DFT results

bare (0001)-oriented ruthenium surface, surface Ru atom (bonded to 9 Ru, and to C of the adsorbate; level with the adsorbate-free surface's top heavy atom) beside intact adsorbed 3-hexyne, θ = 0.99 nm⁻²
functional: RPBE ΔSCF on r2SCAN+rVV10 geometries
remark: its lab check passed, but had no case like this
core-level Ru 3d5/2 binding energy (from the Fermi level, calibrated to one measured line): 279.77 eV
core-level Ru 3d5/2 binding-energy shift (relative to the substrate's own line): -0.23 eV